DFT results

Within r2SCAN, at 0 K, by one route, tetragonal Ba3SrTi4O12 (space group I4mm) is found to have a spontaneous polarisation of 37.0 μC/cm².